cubic Y2O3 (Ia-3), Sc on Y's site, on the Y site with 6 O neighbours at a mean 2.28 Å, net spin 1 μB at charge +1 and 0 μB at charge 0 | HISS (remark: the host also self-traps holes; such values missed their lab check) | E_opt (vertical), hole photoionization to the valence band from charge +1 2.28 eV
hexagonal lanthanum oxide (P-3m1, #164), Cr-for-La substitution, total magnetic moment 0 μB for q = +3 and 1 μB for q = +2 | DD-r²SCAN (remark: the host also self-traps holes; such values missed their lab check) | E_opt (vertical), hole photoionization to the valence band from charge +3 2.36 eV
disilicon dinitride oxide (Si2N2O) (Cmc21, #36), Bi-for-Si substitution, spin-polarized, total moment 1 μB at charge state -2 and 0 μB at charge state -3, not the lowest-energy structure but a metastable one at charge state -2 | HISS (remark: it has rearranged away from the named sites; one charge is never the lowest (negative U); the same atoms are lower as another defect; such values missed their lab check) | vertical photoionisation energy for electron release from charge state -3 2.75 eV | Eem^vert (h⁺ capture, initial q = -3) 4.68 eV
quartz (silica) (P3221, #154), Zr-for-Si substitution neighboring a Ge-for-Si substitution, total magnetic moment 0 μB for q = 0 and 1 μB for q = -1 | DD-r²SCAN (remark: the same atoms are lower as another defect; the pair isn't bound at some charges; such values missed their lab check) | vertical photoionisation energy for electron release from charge state -1 5.35 eV | Eem^vert (h⁺ capture, initial q = -1) 5.23 eV
rutile tin dioxide, N-for-O substitution, total magnetic moment 1 μB for q = 0 and 0 μB for q = -1 | DD-r²SCAN (remark: such values missed their lab check) | vertical photoionisation energy for electron release from charge state -1 1.85 eV | Eem^vert (h⁺ capture, initial q = -1) 2.14 eV
InGaZnO4 (P2/m), W on In's site next to interstitial O, with its cations ordered, on the In site with 6 O neighbours at a mean 2.19 Å, net spin 0 μB at charge +3 and 1 μB at charge +2, in a metastable form at charge +2 | DFT-HSE06 (remark: one charge is never the lowest (negative U); such energies were too low in their lab check) | vertical photoionisation energy for electron release from charge state +2 1.79 eV | Eem^vert (h⁺ capture, initial q = +2) 1.23 eV
anatase TiO2 (I41/amd), Cr on Ti's site, net spin 1 μB at charge +3 and 2 μB at charge +2 | DD-r²SCAN (remark: the same atoms are lower as another defect; the spin is unsure; the host also self-traps holes; such values missed their lab check) | E_opt (vertical), hole photoionization to the valence band from charge +3 1.93 eV
monoclinic hafnium oxide, H interstitial neighboring a Ca-for-Hf substitution, total magnetic moment 1 μB for q = +2 and 0 μB for q = +1 | DD-r²SCAN (remark: the same atoms are lower as another defect; the host also self-traps holes; such values missed their lab check) | E_opt (vertical), hole photoionization to the valence band from charge +2 2.12 eV